Calculated properties

When TaMo2BC [Pmc2_1] is calculated with rSCAN (remark: doubtful: it includes the strain energy of another functional's geometry), the excess enthalpy over a mechanical mixture of P4/mbm TaMo2B2 and P4/mbm TaMo2C2 is 55.13 meV/atom.
We ran optB88-vdW on K2AgCoH6(11-20) surface [P-3m1] (film thickness 8.4 Å) and found that its theoretical lowest direct bandgap is 1.124 eV.
We ran r2SCAN on a substitutional In impurity at the Ge site (next to 1 Ge and 3 Si) in SnGeSi4 [P3m1] (sublattice concentration 1/6) and found that its energy of substitution is 0.4 eV.
We ran PBEsol on a substitutional Cl impurity at the F site in TlMnAlF6 [P312] (sublattice concentration 1/18) and found that its energy of substitution is 2.1 eV.